DFT results

Q: What does r2SCAN give for Al7Cu2Sr3 [R-3m, rhombohedral]?
A: The average Bader charge of Sr is 1.24 e, the average Bader charge of Cu is -1.61 e and the average Bader charge of Al is -0.07 e.

Q: What does r2SCAN+U give for Li2NiNpO6 [P1, triclinic]?
A: The average Bader charge of Li is 0.90 e, the average Bader charge of Ni is 1.52 e, the average Bader charge of Np is 2.94 e and the average Bader charge of O is -1.04 e.